DFT results

orthorhombic PrPdSn (Pnma) | r2SCAN meta-GGA | crystal density: 8.48 g cm⁻³ | E_compound − E_competing phases: -43 meV/atom | density of states at the Fermi level: 0.65 per eV per atom